Simulation summary

formula & symmetry & method & result & measured \\
\hline
SnTaNbO6 & #8 & r²SCAN & calculated density 6.06 g/cc; formation energy with respect to competing phases 86 meV atom⁻¹; energy of cohesion 6.43 eV atom⁻¹ & - \\
ordered CdTe0.8S0.2 & #156 & r2SCAN+rVV10 & calculated density 5.63 g/cc; formation energy with respect to competing phases 33 meV atom⁻¹; energy of cohesion 2.51 eV atom⁻¹ & - \\
AlPO4 & Pnma & r2SCAN+U & calculated density 3.33 g/cc; formation energy with respect to competing phases 66 meV atom⁻¹ & AlPO4 (trigonal, P3121): density = 2.56 g/cm³ (single crystal, 298 K) \\
Gd12Ta3PO28 & C2/m & r²SCAN & calculated density 8.32 g/cc; formation energy with respect to competing phases 62 meV atom⁻¹; energy of cohesion 7.05 eV atom⁻¹ & - \\
Ca2Pt3O8 & #166 & r2SCAN+rVV10 & calculated density 7.75 g/cc; formation energy with respect to competing phases 6 meV atom⁻¹; energy of cohesion 5.05 eV atom⁻¹ & - \\
wurtz-stannite Li2CdSiS4 & - & r²SCAN & calculated density 2.84 g/cc; formation energy with respect to competing phases -31 meV atom⁻¹; energy of cohesion 3.72 eV atom⁻¹ & density = 2.88 g/cm³ (orthorhombic, X-ray density) \\
Zn2AlO2N & #9 & r²SCAN & calculated density 5.02 g/cc; formation energy with respect to competing phases 12 meV atom⁻¹; energy of cohesion 4.52 eV atom⁻¹ & - \\
CaMg2P2 & #164 & r2SCAN+rVV10 & calculated density 2.35 g/cc; formation energy with respect to competing phases -114 meV atom⁻¹; energy of cohesion 3.74 eV atom⁻¹ & - \\